formula & case & theory & remark & result \\
\hline
amorphous indium gallium zinc oxide with an atomic ratio of In:Ga:Zn = 2:3:1 & Ga atom (neighbours O at 1.81, 1.85, 1.85 and 1.94 Å; nearest metal In at 3.05 Å; 2.7 Å from the defect) at interstitial H (charge +1; as a hydroxyl; nearest metals Ga at 2.5 Å, In at 2.6 Å, Ga at 2.7 Å, In at 2.9 Å and Ga at 2.9 Å) & r2SCAN ΔSCF & not checked against measurements; a learned potential made the glass; without the cell's charged background, about 0.2 eV higher per unit of positive charge & Ga 2p core-level binding energy shift relative to the Ga average in the defect-free film 0.12 eV \\
Ir(111), with a quarter layer of O in fcc hollows (2×2) & N atom (bonded to 2 C and Si, and to Ir of the surface) of intact adsorbed SiH3(NMe2), coverage 0.98 per nm² & r2SCAN on r2SCAN+rVV10 geometries & at best metastable, as a reacted form is lower & net Bader charge of the nitrogen atom in the ground state -1.37 e; Bader charge on core-ionised N, counting the hole's positive charge -1.26 e; increase in the adsorbate's Bader electron population with the core hole (an overestimate of the charge transfer) 0.44 \\
amorphous GeSe$_2$ network & one Kr atom, at one cell's bottleneck, in a ring of 10 Ge and 10 Se atoms, centred 2.55 Å from the nearest atom of the undisturbed glass, closest contact Kr to Se 3.10 Å & PBE0-D3(BJ) on r2SCAN+rVV10 geometries & not checked against measurements; a learned potential made the glass & permeation energy barrier ΔE$_{perm}$ (top of the easiest pathway through the glass, with the free gas as zero) 0.62 eV; diffusion barrier (highest point on the lowest-barrier path through the glass, relative to the lowest-energy site) 0.84 eV \\
InAs (F-43m) with Y on 3.12% of the In sites (5.6×10²⁰ cm⁻³) & periodic array of neutral dopants, at the undoped r2SCAN+rVV10 lattice, no spin-orbit coupling & TASK on r2SCAN geometries & the same calculation in HSE06 missed its lab check & calculated bandgap shift upon doping, measured between the host-like band edges 0.158 eV \\